Simulation summary

## beta-gallium oxide, S_O, 3-fold Ga-coordinated O site, mean distance 1.91 Å, total magnetic moment 0 μB for q = +2 and 1 μB for q = +1
HISS results
remark: a lower electronic state was found; one charge is never the lowest (negative U); one vibration describes it poorly; such values missed their lab check
dimensionless Huang–Rhys coupling constant S for the defect relaxing in charge state +2 from its charge +1 geometry: 49
ħω_eff, charge state q = +2, along the +2/+1 configuration coordinate: 71 meV
ħω_eff, charge state q = +1, along the +2/+1 configuration coordinate: 37 meV

## water-solvated [Ru(C5H7O2)(OH)(H2O)3] complex, octahedral, singlet, ligand bound by 2 carbonyl O; ligand, in any protonation state: acetylacetonate
B3LYP-D4/C-PCM with 12 explicit outer waters results
mean bond length from Ru to the ligand's carbonyl O: 2.045 Å
mean Ru–O(hydroxo) distance: 2.112 Å
average ruthenium–water bond length: 2.190 Å
no. of H-bonds donated to outer H₂O: 6
number of H-bonds accepted by the solute from the outer waters: 8

## ordered Hf0.5Zr0.5O2 in Pc, (W_Hf–Y_Zr) defect complex, ordered alloy, lowest-energy configuration for each charge state
DFT-r2SCAN results
remark: the supercell may bias an open shell's anisotropy; not checked against measurements
dΔE_f/dε for (001) in-plane biaxial strain (positive in tension), q = -1, εF = 0 at the VBM: -59 meV/%
strain coefficient of the formation energy for uniaxial stress along [100], tension positive, charge state q = -1, EF = VBM: 15 meV/%

## reaction Mo(CH2CHCH2)Cp(CO)2* → Mo(CH2CHCH2)Cp(CO)* + CO* on Mo(110) precovered with 11.4 O per nm², A = 1.75 nm²
harmonic transition-state theory on optB88-vdW//rev-vdW-DF2 results
remark: the same calculation in rev-vdW-DF2 missed its lab check on clean surfaces' barriers; the layer has a lower arrangement that the search missed; the layer rearranges into a higher form than its reference, and a lower one may exist; only an estimate, as no saddle converged; may be too fast, as any rise to the separated fragments isn't counted
log10 of the reactive sticking probability at 300 °C, assuming no blocking by the layer: -7.9